Simulation summary

- monoclinic Ca₂YRuO₆ (No. 14): r2SCAN meta-GGA mean Bader atomic volume of calcium 11.8 Å3, mean Bader atomic volume of yttrium 12.0 Å3, mean Bader atomic volume of ruthenium 9.8 Å3, mean Bader atomic volume of oxygen 13.6 Å3
- triclinic KPuSn₂Cl₈ (No. 2): r²SCAN+U mean Bader atomic volume of potassium 21.6 Å3, mean Bader atomic volume of plutonium 20.9 Å3, mean Bader atomic volume of tin 25.7 Å3, mean Bader atomic volume of chlorine 34.7 Å3
- monoclinic Bi₄MnSe₇ (No. 12): r²SCAN+rVV10 mean Bader atomic volume of bismuth 24.1 Å3, mean Bader atomic volume of manganese 13.0 Å3, mean Bader atomic volume of selenium 31.4 Å3
- BaAgZnBi2 (I-4m2): r²SCAN+rVV10 mean Bader atomic volume of barium 29.5 Å3, mean Bader atomic volume of silver 23.6 Å3, mean Bader atomic volume of zinc 19.3 Å3, mean Bader atomic volume of bismuth 36.1 Å3
- monoclinic Pb₂Np₃S₈ (No. 12): r²SCAN+rVV10 mean Bader atomic volume of lead 27.0 Å3, mean Bader atomic volume of neptunium 19.2 Å3, mean Bader atomic volume of sulfur 31.9 Å3
- monoclinic Y₆BiAs₂Se₃ (No. 12): r²SCAN+rVV10 mean Bader atomic volume of yttrium 16.1 Å3, mean Bader atomic volume of bismuth 39.6 Å3, mean Bader atomic volume of arsenic 33.6 Å3, mean Bader atomic volume of selenium 32.9 Å3
- monoclinic SrPuI₄ (No. 12): r²SCAN+rVV10 mean Bader atomic volume of strontium 20.3 Å3, mean Bader atomic volume of plutonium 25.8 Å3, mean Bader atomic volume of iodine 53.3 Å3
- triclinic La₂MgWO₆ (No. 2): r²SCAN+U mean Bader atomic volume of lanthanum 17.9 Å3, mean Bader atomic volume of magnesium 4.4 Å3, mean Bader atomic volume of tungsten 10.7 Å3, mean Bader atomic volume of oxygen 12.7 Å3
- rhombohedral Sc₄Pd₃Au (No. 166): r2SCAN meta-GGA mean Bader atomic volume of scandium 10.9 Å3, mean Bader atomic volume of palladium 24.9 Å3, mean Bader atomic volume of gold 27.7 Å3
- hexagonal WMoSe₂S₂ (No. 187): r²SCAN+rVV10 mean Bader atomic volume of tungsten 13.9 Å3, mean Bader atomic volume of molybdenum 12.7 Å3, mean Bader atomic volume of selenium 23.1 Å3, mean Bader atomic volume of sulfur 21.6 Å3
- monoclinic Ti₃Ru₅P₄ (No. 6): r2SCAN meta-GGA mean Bader atomic volume of titanium 9.6 Å3, mean Bader atomic volume of ruthenium 15.2 Å3, mean Bader atomic volume of phosphorus 14.3 Å3
- LaIn2 (Fd-3m): r2SCAN meta-GGA mean Bader atomic volume of lanthanum 26.3 Å3, mean Bader atomic volume of indium 27.8 Å3